Calculated properties

Calculations on a Ta-for-Hf substitution neighboring a Ba-for-Hf substitution in monoclinic HfO2 in No. 14 (spin magnetic moments of 1 and 0 μB in charge states 0 and -1, respectively, metastable in charge state -1) with HISS (remark: one charge is never the lowest (negative U)) yield a mass-weighted displacement ΔQ between the charge states (0/-1) of 4.85 amu^½ Å and a largest displacement of an atom between the charge states (0/-1) of 0.32 Å.
Calculations on the initial complex of TaBr5 with SiH(CH3)3 on the gas-phase ligand-exchange pathway to TaHBr4 + SiBr(CH3)3 (spin-zero state) with PBE0-D3(BJ)//ωB97X-D3(BJ) (remark: not checked against measurements) yield an enthalpy at 298 K relative to the separated reactants of -54.4 kJ/mol.
Calculations on substitutional F on the O site in amorphous In-Ga-O (In:Ga = 2:1) (3-fold O site, pre-defect distances 1.86/1.94 Å to Ga and 2.26 Å to In) with r²SCAN (remark: a learned potential made the glass; not checked against measurements; one site in one model) yield a Fermi level, counted upwards from the conduction band minimum, at which the ion takes two electrons and parts into a neutral O vacancy and a distant ion (charge +1) of 1.28 eV.
With r²SCAN, we obtain for an In atom (bonded to 5 O; to 6 O without the defect; 3.39 Å from the defect) at interstitial H (charge -1; as a hydroxyl; nearest metals Zn at 2.3 Å, Zn at 2.4 Å, Zn at 2.5 Å, Zn at 2.6 Å and In at 2.8 Å) in amorphous In-Ga-Zn oxide (In:Ga:Zn = 2:1:3) (remark: such values missed their lab check, which had only other elements; a learned potential made the glass; metals trap two of the electrons, and in HSE06 such forms are almost never as stable as charge +1; includes a lasting rearrangement of the glass) a quadrupole coupling C_Q of ¹¹⁵In of 231 MHz and a field-gradient asymmetry η of 0.57.
Calculations on a Pt-for-Si substitution in 4H-CSi (4H polytype, charge +1, spin 1/2, on the hexagonal site of Si, about Cs symmetry, nucleus: C with 4 Si at 1.88 to 1.89 Å, 4.79 Å from the atom with the most spin) with DD-PBE0 on HSE06 geometries yield an isotropic ¹³C hyperfine coupling a of 10.6 MHz, an axial ¹³C hyperfine coupling b (A∥ = a + 2b) of 2.34 MHz and a net spin on the atom (in its Voronoi cell) of 0.022 electrons.
With HSE, we obtain for a vacancy of O next to a vacancy of O in θ-Al2O3 in C2/m (charge +1, spin 1/2, on the O site with 3 Al at a mean 1.83 Å and the O site with 3 Al at a mean 1.79 Å, about C1 symmetry, nucleus: Al with 3 O at 1.77 to 1.82 Å, 2.62 Å from the atom with the most spin) (remark: this charge is never the stable one; the isotropic part lacks core polarization) a principal ²⁷Al hyperfine value (smallest in size) of 120 MHz, a principal ²⁷Al hyperfine value (middle in size) of 122 MHz and a principal ²⁷Al hyperfine value (largest in size) of 145 MHz.
With r²SCAN+rVV10, we obtain for a surface Si atom (bonded to 3 N, and to C of the adsorbate; 2.2 Å below the adsorbate-free surface's top heavy atom) beside reacted CO (inserted into a surface Si-N bond) on amorphous Si3N4 terminated with 4.3 F and 4.3 NH per nm² (surface coverage 0.86 nm⁻²) (remark: one small patch, and a learned potential made the glass; the surface is metastable, as it has a lower form; other products may be lower) a shortest bond length Si-N of 1.70 Å, a longest bond length Si-N of 1.72 Å and a bond length Si-C (to the adsorbate) of 1.90 Å.
Calculations on an O atom (bonded to 1 In, 2 Ga and 1 Zn; 3.69 Å from the defect) at an O vacancy with one H 2.4 Å away (charge -1; as H on metal; the missing O was bonded to 1 Ga and 2 Zn; the metals nearest to the vacant site are Zn at 1.5 Å, Ga at 1.6 Å, Zn at 1.6 Å, Zn at 3.5 Å and Ga at 3.6 Å) in a-InGaZnO4 at a low density of 5.24 g/cm³ with r²SCAN (remark: such values missed their lab check; a learned potential made the glass; metals trap two of the electrons, and in HSE06 such forms are almost never as stable as charge +1) yield a quadrupole coupling C_Q of ¹⁷O of 3.86 MHz and a field-gradient asymmetry η of 0.61.
With GGA-PBEsol, we obtain for the band of the bend of OH bonded to Si (mixed with the Si-O stretch of OH bonded to Si; motion of the slab's own bonds; 5 modes per cell) at the reacting site after the step Hf-O-H* + ZrCl4 → Hf-O-ZrCl3* + HCl (earlier: HfCl4 binds at O-H and loses Cl as HCl, then H2O replaces the grafted group's Cl with OH, releasing HCl (three times)) on α-cristobalite SiO2(101) with 4.9 single silanols per nm² (1.6 nm² cell) (remark: such values missed their lab check in r2SCAN+rVV10; the product may have lower forms) a harmonic wavenumber (intensity-weighted mean) of 897 cm-1.
Calculations on the etch step (*Ge)GeH2F + H(g) → *Ge• + GeH3F(g) (H• breaking the last Ge-Ge back bond) on Ge(111) with one H on each top Ge atom (A = 1.25 nm² per surface cell) with HSE06-D3(BJ)//r²SCAN+rVV10 with a CCSD(T) cluster correction (remark: this method missed its lab check on barriers; semilocal DFT tends to lower or remove radicals' barriers) yield an activation barrier (from the adsorbed state) of 0.30 eV, a transition-state energy (relative to the separated reactants) of 0.30 eV, a reverse barrier (from the adsorbed products) of 1.47 eV and an overall barrier (largest rise from any state to a later one, desorption included) of 0.30 eV.
Calculations on the aqueous cleavage of the Si-N bond of Si(NH2)(OH)2-NHSiH3 (a cluster model of silicon nitride) by HF with H3PO4 (3 further explicit waters, etchant at 1 mol/L, its parts already together, associative path) with ωB97M-V/SMD//B3LYP-D4 (remark: this method missed its lab check) yield an electronic energy of the reactant complex relative to the separated reactants of -80.8 kJ/mol, an electronic energy of the first transition state relative to the separated reactants (Si-O forms) of -56.7 kJ/mol, an electronic energy of the first intermediate relative to the separated reactants (adduct) of -105.0 kJ/mol, an electronic energy of the second transition state relative to the separated reactants (H transfer) of -72.6 kJ/mol, an electronic energy of the second intermediate relative to the separated reactants (adduct) of -115.4 kJ/mol and an electronic energy of the third transition state relative to the separated reactants (Si-F forms and H transfer) of -76.0 kJ/mol.
With ωB97X-D3(BJ), we obtain for gaseous NbCl4(OSiMe3)⁺ (doublet, cation of: tetrachloro(trimethylsiloxo)niobium) a largest Cl-Nb-O angle of 106 degrees.
Calculations on the gas-phase reaction AlMeCl2(NH2Me) → AlMeCl2 + MeNH2 with a collision-limit estimate on r²SCAN-D4//PBE0-D3(BJ) (remark: not checked against measurements) yield a log10 of an upper bound on the high-pressure rate constant in s⁻¹ (200 °C) of 2.0, a log10 of an upper bound on the high-pressure rate constant in s⁻¹ (300 °C) of 4.9 and a log10 of an upper bound on the high-pressure rate constant in s⁻¹ (400 °C) of 6.9.
With GGA-PBEsol, we obtain for diffusion of the Ti self-interstitial along the coincidence interface of C54 TiSi2(001) with N-terminated wurtzite AlN(000-1) (4:9 commensurate surface cells, twist angle 0.1°, in-plane strains of 2.5% and 1.9% in AlN, axes chosen so that a < b < c) (remark: the same calculation in r2SCAN missed its lab check; an idealized interface; the defect's lowest form includes an antisite, and might come apart; a path might leave an antisite behind) a migration barrier in the easiest direction minus the bulk's of 0.15 eV and a migration barrier in the easiest direction minus the bulk's, plus the segregation energy of -2.92 eV.
With HSE06-D3(BJ)//r²SCAN+rVV10, we obtain for the reaction MeOH → OMe* + H* (dissociative adsorption) on uncovered GaAs(110) surface (lateral cell area of 1.35 nm²) (remark: r2SCAN+rVV10 missed its lab check on barriers) an activation barrier (from the adsorbed state) of 1.63 eV, a transition-state energy (relative to the separated reactants) of 0.64 eV and a reverse barrier of 0.61 eV.
With HSE06 on r²SCAN geometries, we obtain for an O atom (bonded to 2 In and 2 Zn; 3.58 Å from the defect) at interstitial H (charge +1; as a hydroxyl; nearest metals In at 2.7 Å, In at 2.8 Å, Zn at 2.8 Å, In at 2.9 Å and In at 3.1 Å) in amorphous In-Zn oxide (In:Zn = 2:1) (remark: such values missed their lab check; a learned potential made the glass) a quadrupole coupling C_Q of ¹⁷O of -3.00 MHz.
With DD-RSH-CAM, we obtain for interstitial W in B-Nb2O5 in C2/c a distance from the W atom to its nearest neighbour, O (charge +2) of 1.95 Å, a distance from the W atom to its nearest neighbour, O (charge +1) of 2.02 Å and a distance from the W atom to its nearest neighbour, O (charge 0) of 2.06 Å.
With r²SCAN+rVV10, we obtain for a parallel bilayer of Bi2SeTe2 sliding from AbCaB CaBcA to AbCaB AbCaB stacking (sites lettered from the bottom, anions in capitals) (remark: not checked against measurements) an interlayer binding energy (in AbCaB CaBcA stacking) of 18.37 meV/Å², a sliding barrier (out of AbCaB CaBcA stacking) of 32.64 meV per unit cell, a sliding barrier per area (out of AbCaB CaBcA stacking) of 2.052 meV/Å², a sliding barrier (out of AbCaB AbCaB stacking) of 16.47 meV per unit cell and a peak interlayer shear stress (out of AbCaB CaBcA stacking) of 405 MPa.
Calculations on Hf in No. 194 (under [10-10] uniaxial tensile stress) with RPBE (remark: not checked against measurements; in r2SCAN an instability sets in before the peak) yield an engineering tensile strain at the peak stress of 22.5 %.
Calculations on a P atom (bonded to O and 3 Cl) of intact adsorbed POCl3 on clean (111) surface of copper (surface coverage 1.14 nm⁻²) with RPBE ΔSCF on r²SCAN+rVV10 geometries (remark: its lab check passed, but had no case like this; at best metastable, as a reacted form is lower) yield a core-level P 2p3/2 binding energy (from the Fermi level, calibrated to one measured line) of 133.38 eV.
Calculations on the ligand exchange [Zn(H2O)6]²⁺ + C5H7NO4²⁻ ⇄ [Zn(C5H7NO4)(H2O)3]⁰ + 3 H2O in aqueous medium (ligand, in any protonation state: L-glutamate) with ωB97M-V/C-PCM//B3LYP-D4 with no outer waters (remark: the same calculation in ωB97M-V/SMD missed its lab check) yield a log10 of the binding constant at 25 °C of 22.0.
With r²SCAN+rVV10, we obtain for the RuAl(110) surface carrying 12.0 adsorbed oxygen atoms per nm², with no adsorbates beforehand (A = 1.00 nm² per surface cell) (remark: a rebuilt layer, which a real surface needn't reach; from a provisional projection; r2SCAN+rVV10's magnetism here may be an artefact) a mean ICOHP of the intact back bonds to Ru after the modification (surface Al bonded to 1 O of the added atoms) of -1.82 eV.
With HSE, we obtain for a Ga dangling bond (backed by two As and one O) near the interface of Al2O3 on cation-terminated In0.5Ga0.5As(001) (0.5 Å into the In0.5Ga0.5As from interface 1, the upper cation-terminated (001) face of In0.5Ga0.5As against Al2O3, total charge 0, reaction: Ga-H + H′2 → Ga-H′ + HH′) (remark: one path at one site in one model; not checked against measurements) a forward barrier of 1.30 eV, a reverse barrier of 1.24 eV and a reaction energy (final less initial state) of 0.06 eV.
Calculations on Si on Ga's site next to a vacancy of Ga in zinc-blende GaP in F-43m (charge 0, spin 1, about Cs symmetry) with r²SCAN on HSE06 geometries (remark: such values missed their lab check; not corrected for spin contamination) yield a zero-field splitting D (spin-spin part only) of -894 MHz and a size of the zero-field splitting E (spin-spin part only) of 179 MHz.